transition-state theory with Eckart tunneling on PBE0-D3(BJ)//ωB97X-D3(BJ) run on reaction of SnH₃(CH₃) with H₂ to form SnH₄ and CH₄ in the gas phase (remark: the same calculation in ωB97M-V missed its lab check on rates) finished: log₁₀[k∞(100 °C)/(cm³ molec⁻¹ s⁻¹)] = -47.1, log₁₀[k∞(200 °C)/(cm³ molec⁻¹ s⁻¹)] = -40.8, log₁₀[k∞(300 °C)/(cm³ molec⁻¹ s⁻¹)] = -36.0, log₁₀[k∞(400 °C)/(cm³ molec⁻¹ s⁻¹)] = -32.4
HSE06 on r²SCAN geometries run on amorphous In-Zn mixed oxide with a molar In-to-Zn ratio of 1:2, O atom (bonded to 1 In and 3 Zn at 1.94 to 2.10 Å) (the lower in coupling of 2 such), no defects, quench #4 (remark: such values missed their lab check; a learned potential made the glass) finished: NQCC C_Q for ¹⁷O = -3.46 MHz
rev-vdW-DF2 run on RhCp(CO)2 adsorbed on Rh(211) precovered with 11.2 H per nm², A = 1.78 nm² (remark: this method missed its lab check on clean surfaces; an adsorbate's ring lies on the surface, and has nearly left its metal) finished: adsorption energy ΔE_ads (exothermic negative) = -3.68 eV
detailed balance with unit sticking on r²SCAN+rVV10//rev-vdW-DF2 run on AlH2(acac) adsorbed on Al/Cu-terminated θ-CuAl2(101), acac: acetylacetonate (remark: the same calculation in rev-vdW-DF2 missed its lab check on binding energies) finished: log10 of the desorption rate constant in s⁻¹ at 200 °C = 0.2, log10 of the desorption rate constant in s⁻¹ at 300 °C = 3.6, log10 of the desorption rate constant in s⁻¹ at 400 °C = 6.0